Simulation summary

Within optB88-vdW//rev-vdW-DF2, the reaction IrH(CO)4(g) + 9/2 H2O2(g) → Ir(s) + 4 CO2(g) + 5 H2O(g) (remark: this method missed its lab check, putting depositions too far uphill) is found to have a reaction energy (electronic) of -15.82 eV, a Gibbs free energy of reaction at 200 °C and 1 bar partial pressure of each gas of -17.65 eV, a Gibbs free energy of reaction at 300 °C and 1 bar partial pressure of each gas of -18.04 eV and a Gibbs free energy of reaction at 400 °C and 1 bar partial pressure of each gas of -18.41 eV.
the reaction 6 Al3Ti(s) + Al(C2H5)3(g) → 6 TiC(s) + 19 Al(s) + 15/2 H2(g) was studied in r2SCAN+rVV10//rev-vdW-DF2 (remark: this method missed its lab check, putting depositions too far uphill), where its reaction energy (electronic) equals 0.39 eV, its Gibbs free energy of reaction at 200 °C and 1 bar partial pressure of each gas equals -4.83 eV, its Gibbs free energy of reaction at 300 °C and 1 bar partial pressure of each gas equals -5.59 eV and its Gibbs free energy of reaction at 400 °C and 1 bar partial pressure of each gas equals -6.35 eV.
Within optB88-vdW//rev-vdW-DF2, the reaction Co(CO)3(NO)(g) + Si2H6(g) → CoSi2(s) + 3 CO(g) + 3 H2(g) + NO(g) (remark: this method missed its lab check, putting depositions too far uphill) is found to have a reaction energy (electronic) of 2.16 eV, a Gibbs free energy of reaction at 200 °C and 1 bar partial pressure of each gas of -1.01 eV, a Gibbs free energy of reaction at 300 °C and 1 bar partial pressure of each gas of -1.61 eV and a Gibbs free energy of reaction at 400 °C and 1 bar partial pressure of each gas of -2.20 eV.
the reaction Mo(N(CH3)2)4(g) + 2 SiH3N(CH3)2(g) → MoSi2(s) + 6 CH3NCH2(g) + 6 H2(g) was studied in rev-vdW-DF2 (remark: this method missed its lab check, putting depositions too far uphill), where its reaction energy (electronic) equals 4.38 eV, its Gibbs free energy of reaction at 200 °C and 1 bar partial pressure of each gas equals -2.48 eV, its Gibbs free energy of reaction at 300 °C and 1 bar partial pressure of each gas equals -3.68 eV and its Gibbs free energy of reaction at 400 °C and 1 bar partial pressure of each gas equals -4.88 eV.
Within r2SCAN+rVV10//rev-vdW-DF2, the reaction Ru(CH2CHCHCH2)(CO)3(g) + 11/2 O2(g) → Ru(s) + 7 CO2(g) + 3 H2(g) (remark: this method missed its lab check, putting depositions too far uphill) is found to have a reaction energy (electronic) of -22.58 eV, a Gibbs free energy of reaction at 200 °C and 1 bar partial pressure of each gas of -24.59 eV, a Gibbs free energy of reaction at 300 °C and 1 bar partial pressure of each gas of -24.94 eV and a Gibbs free energy of reaction at 400 °C and 1 bar partial pressure of each gas of -25.29 eV.
the reaction MoOCl4(g) + CO(g) → Mo(s) + CO2(g) + 2 Cl2(g) was studied in RPBE//rev-vdW-DF2 (remark: this method missed its lab check, putting depositions too far uphill), where its reaction energy (electronic) equals 3.60 eV, its Gibbs free energy of reaction at 200 °C and 1 bar partial pressure of each gas equals 3.13 eV, its Gibbs free energy of reaction at 300 °C and 1 bar partial pressure of each gas equals 3.03 eV and its Gibbs free energy of reaction at 400 °C and 1 bar partial pressure of each gas equals 2.93 eV.
Within RPBE//rev-vdW-DF2, the net ALD reaction WCl6(g) + 5 SiH4(g) → WSi2(s) + 10 H2(g) + 3 SiCl2(g) (remark: this method missed its lab check, putting depositions too far uphill) is found to have a reaction energy (electronic) of -0.42 eV, a Gibbs free energy of reaction at 200 °C and 1 bar partial pressure of each gas of -5.02 eV, a Gibbs free energy of reaction at 300 °C and 1 bar partial pressure of each gas of -5.89 eV and a Gibbs free energy of reaction at 400 °C and 1 bar partial pressure of each gas of -6.77 eV.
the reaction 7 AlH3(N(CH3)3)(g) + Ta(CH3)3Cl2(g) → Al3Ta(s) + 3 AlH2(CH3)(g) + AlHCl2(g) + 7 N(CH3)3(g) + 7 H2(g) was studied in rev-vdW-DF2 (remark: this method missed its lab check, putting depositions too far uphill), where its reaction energy (electronic) equals 1.08 eV, its Gibbs free energy of reaction at 200 °C and 1 bar partial pressure of each gas equals -5.76 eV, its Gibbs free energy of reaction at 300 °C and 1 bar partial pressure of each gas equals -7.06 eV and its Gibbs free energy of reaction at 400 °C and 1 bar partial pressure of each gas equals -8.36 eV.